{"formula": "Zr4MoGa3", "sg": "I4/mcm", "case": "at 4 GPa", "xc": "r2SCAN", "relative change in volume ΔV/V0 [%]": -2.844}
{"formula": "Y6Ru4ZnCd", "sg": "P4/mmm", "case": "at 3 GPa", "xc": "r2SCAN", "relative change in volume ΔV/V0 [%]": -3.251}